Calculated properties

the reaction CH2N* → CH2* + N* on Al-terminated γ-TiAl(110)
functional: RPBE//rev-vdW-DF2
remark: not checked against measurements
reaction energy (each species adsorbed separately): -0.85 eV

H-capped silicon (100)-(2×1) surface, one H on each atom of the dimers, reaction Ru(cymene)(chd) → Ru(cymene)* + chd (Ru(cymene)(chd) = (1,3-cyclohexadiene)(p-cymene)ruthenium), A = 1.18 nm² per cell
functional: r²SCAN+rVV10
remark: not checked against measurements
reaction energy (from the separated reactants to the separated products): 0.07 eV

amorphous Al2O3 with 7.2 OH per nm², reaction C6H5S* + H* → PhSH at a full inhibitor layer of benzenethiol (bound by PhSH + OH* → C6H5S* + H2O; 2.7 per nm²), 1.11 nm² cell
functional: HSE06-D3(BJ)//r²SCAN+rVV10
remark: r2SCAN+rVV10 missed its lab check on layers' densities and losses; one patch of a glass that a learned potential made; other bonds change too; the reference surface relaxed to a lower form; the slab has a lower form
reaction energy (to the separated products): 0.85 eV
desorption energy of the gaseous product: 0.88 eV

β-Si3N4(0001) with a mixed termination of Si-H at 6.0 nm⁻² and NH at 6.0 nm⁻², reaction N-H* + SiMe3(NMe2) → N-SiMe3* + HNMe2 (SiMe3(NMe2) = (dimethylamino)trimethylsilane), A = 1.50 nm² per cell
functional: ωB97M-V//r²SCAN+rVV10
remark: not checked against measurements
reaction energy (from the separated reactants to the adsorbed products): -0.21 eV
reaction energy (from the separated reactants to the separated products): 0.15 eV
desorption energy of the gaseous product: 0.36 eV

clean Ru(0001) surface, reaction [C2H2N3]H* + Hf(NMe2)4 → [C2H2N3]Hf(NMe2)3* + HNMe2 (Hf(NMe2)4 = tetrakis(dimethylamido)hafnium) at a full inhibitor layer of 1,2,4-triazole (bound by triazole → C2H3N3*; 3.8 per nm²), less one molecule per cell,, A = 1.57 nm² per cell
functional: rev-vdW-DF2//r²SCAN+rVV10
remark: not checked against measurements
reaction energy (from the separated reactants to the adsorbed products): -1.20 eV

the reaction SiCl3N(CH3)2* → SiCl2N(CH3)2* + Cl* on Si-terminated ZrSi2(021) (axes c < a < b)
functional: r²SCAN+rVV10//rev-vdW-DF2
remark: not checked against measurements
reaction energy (each species adsorbed separately): -1.51 eV

the reaction Mo(N(CH3)2)* → Mo(CH3NCH2)* + H* on Mo(321)
functional: rev-vdW-DF2
remark: this method puts whole depositions too far uphill
reaction energy (each species adsorbed separately): -0.74 eV

O-covered TiN(111) (1 ML O in the sites the next N layer would occupy), 1/3 of the O carrying H, reaction O-H* + HfCp2Cl2 → O-Hf(C5H5)2Cl* + HCl (HfCp2Cl2 = dichlorobis(cyclopentadienyl)hafnium), A = 0.93 nm² per cell
functional: r²SCAN+rVV10
remark: not checked against measurements
reaction energy (from the separated reactants to the adsorbed products): 0.14 eV
reaction energy (from the separated reactants to the separated products): 0.60 eV
desorption energy of the gaseous product: 0.46 eV

the reaction Ir(CH2CHCH2)(CO)2* → Ir(CO)2* + CH2CHCH2* on Ir(211)
functional: optB88-vdW//rev-vdW-DF2
remark: this method puts whole depositions too far uphill
reaction energy (each species adsorbed separately): -0.71 eV

the reaction Al(Me-amd)I* → AlI* + Me-amd* on Al/Co-terminated CoAl(110), Me-amd: N,N'-dimethylacetamidinate
functional: r²SCAN+rVV10//rev-vdW-DF2
remark: this method puts whole depositions too far uphill; a bond is so stretched that an adsorbate may be little more than its pieces; the slab's lower magnetic state isn't used
reaction energy (each species adsorbed separately): 0.69 eV

otherwise H-covered 2×1 Ge(001) under an in-plane strain of +1.5%, reaction Cl* + H* → HCl(g) (recombinative desorption) at neighbouring atoms of two dimers in one row (Ge-Cl and Ge-H), A = 2.64 nm² per surface cell
functional: HSE06-D3(BJ)//r²SCAN+rVV10 with a ωB97M-V cluster correction
remark: not checked against measurements
reaction energy (to the separated products): 2.46 eV

Si3H8* ⟶ SiH3SiH2SiH2* + H* at the Si-terminated (011) facet of PtSi (lattice constants b < a < c)
functional: r²SCAN+rVV10//rev-vdW-DF2
remark: not checked against measurements
reaction energy (each species adsorbed separately): -1.68 eV

uncovered (10-10) face of ZnO in the wurtzite structure, reaction MoO2Cl* → MoO2* + Cl* (further dissociation; following MoO2Cl2 → MoO2Cl* + Cl*; the grafted Mo is bonded to two O of the surface), A = 1.34 nm² per surface cell
functional: RPBE//r²SCAN+rVV10
remark: not checked against measurements
reaction energy: -0.18 eV
reaction energy (to the product, at the best site found): -0.57 eV

amorphous MoO3 with 4.1 OH per nm² (a model of molybdenum's native oxide), reaction [C4H9S]* + HfCl4 → Cl* + [C4H9S]HfCl3 at a full inhibitor layer of butanethiol (bound by BuSH + OH* → C4H9S* + H2O; 4.1 per nm²), 1.46 nm² cell
functional: rev-vdW-DF2//r²SCAN+rVV10
remark: not checked against measurements; one patch of a glass that a learned potential made; the separated products may be too high
reaction energy (from the separated reactants to the separated products): 0.94 eV

CH3O* ⟶ CH3* + O* at the Si-terminated (011) facet of IrSi (lattice constants b < a < c)
functional: r²SCAN+rVV10//rev-vdW-DF2
remark: not checked against measurements
reaction energy (each species adsorbed separately): 0.06 eV

surface reaction Pt(CH3)2_ads → Pt(CH3)_ads + CH3_ads over Pt(111)
functional: rev-vdW-DF2
remark: this method puts whole depositions too far uphill
reaction energy (each species adsorbed separately): -0.04 eV

a-HfO2 (F coverage: 6.7 nm⁻²), reaction F* + RuO4 → RuO4F* (bound by one of its O in the place of that F), A = 1.19 nm² per cell
functional: r²SCAN+rVV10
remark: not checked against measurements; one patch of a glass that a learned potential made; the slab has a lower form
reaction energy (from the separated reactants to the adsorbed products): 0.30 eV

splitting of surface-bound SiBrI2 into surface-bound SiBrI and one iodine adatom on the silicon/titanium-terminated (131) face of C54 TiSi2 (a-axis shortest, c-axis longest)
functional: r²SCAN+rVV10//rev-vdW-DF2
remark: not checked against measurements; a bond is so stretched that an adsorbate may be little more than its pieces
reaction energy (each species adsorbed separately): -1.39 eV

the reaction Ni(acac)2* → Ni(CH3C(O)CC(CH3)O)(acac)* + H* on Al/Ni-terminated NiAl(110), acac: acetylacetonate
functional: r²SCAN+rVV10//rev-vdW-DF2
remark: this method puts whole depositions too far uphill
reaction energy (each species adsorbed separately): -0.52 eV

surface reaction NbI5(ads) + SiI3(ads) → NbI4(ads) + SiI4(ads) on Si-terminated NbSi2(10-12)
functional: RPBE//rev-vdW-DF2
remark: this method puts whole depositions too far uphill; the surface itself rearranges
reaction energy (each species adsorbed separately): 0.12 eV

RhCl(PF3)2 + H → Rh(PF3)2 + HCl reaction with all species adsorbed on Al/Rh-terminated RhAl(110)
functional: r²SCAN+rVV10//rev-vdW-DF2
remark: this method puts whole depositions too far uphill
reaction energy (each species adsorbed separately): 0.85 eV

formation of 2 carbon adatoms from surface-bound C2 on the Al-terminated (100) facet of RuAl
functional: rev-vdW-DF2
remark: not checked against measurements
reaction energy (each species adsorbed separately): 1.13 eV

bond scission of adsorbed POF3 that gives PF3* and O* on rhodium (111)
functional: rev-vdW-DF2
remark: not checked against measurements
reaction energy (each species adsorbed separately): -0.77 eV

Cl-covered Si(001)-2×1, reaction Ge (second layer) + Si (top layer) → Ge (top layer) + Si (second layer) (direct exchange between the top two layers; the two bonded atoms swap places directly, with no adatom or vacancy to help), A = 2.36 nm² per surface cell
functional: rev-vdW-DF2//r²SCAN+rVV10
remark: not checked against measurements
reaction energy: 0.31 eV

reaction Ru(Me-amd)2(CO)2* + H* → Ru(Me-amd)(CO)2* + HMe-amd* on Ru/Si-terminated CsCl-type RuSi(110), HMe-amd: N,N'-dimethylacetamidine, Me-amd: N,N'-dimethylacetamidinate
functional: RPBE//rev-vdW-DF2
remark: this method puts whole depositions too far uphill
reaction energy (each species adsorbed separately): -1.35 eV

reaction Ni(Cp)* + O* → Ni(cyclo[CCHCHCHCH])* + OH* on Ni(111)
functional: RPBE//rev-vdW-DF2
remark: this method puts whole depositions too far uphill
reaction energy (each species adsorbed separately): 1.00 eV

amorphous SiO2 with 4.1 OH per nm², reaction [C4H10O2Si]H* + MoCl5 → [C4H10O2Si]MoCl4* + HCl at a full inhibitor layer of butyltrihydroxysilane (bound by Si(nBu)(OH)3 + H* → SiC4H11O2* + H2O; 2.8 per nm²), less one molecule per cell,, 1.45 nm² cell
functional: rev-vdW-DF2//r²SCAN+rVV10
remark: not checked against measurements; one patch of a glass that a learned potential made; the separated products may be too high; the slab has a lower form
reaction energy (from the separated reactants to the separated products): -0.23 eV

*CH3OH → *CH3O + *H on Al3Ti(110) (Al-terminated)
functional: r²SCAN+rVV10//rev-vdW-DF2
remark: not checked against measurements
reaction energy (each species adsorbed separately): -0.92 eV

W(110) with a terrace F coverage of 0.9 nm⁻², etch step *WF2 + *F → WF3(g) (the W is an adatom, and takes F from the terrace), surface area of 1.13 nm² per cell
functional: RPBE//r²SCAN+rVV10
remark: not checked against measurements; the open-shell product is less sure
reaction energy (to the separated products): 4.03 eV
desorption energy of the gaseous product: 4.17 eV

elementary step CHCHC* → CHCC* + H* on the N-terminated (10-11) surface of ε-phase TaN
functional: optB88-vdW//rev-vdW-DF2
remark: not checked against measurements
reaction energy (each species adsorbed separately): -0.45 eV

surface reaction SiHI* → SiI* + H* on the Si-terminated MnP-type RhSi(011) surface (axes b < a < c)
functional: RPBE//rev-vdW-DF2
remark: not checked against measurements
reaction energy (each species adsorbed separately): -0.13 eV

OSG network (SiCOH) of composition Si27C18O45H54 with 1.5 silicon atoms per CH3 group, reaction Si-O + H2 → Si-H + H-O of one molecule with one Si-O bond, one representative site, d(Si–O) = 1.64 Å, ∠Si–O–Si = 138°, attacked Si bound to 3 O + 1 C, leaving O to 2 Si
functional: r²SCAN+rVV10
remark: this method missed its lab check on reaction energies; the glass is a bond-switching model
reaction energy (from the free gas and the empty glass, negative if favourable): 1.17 eV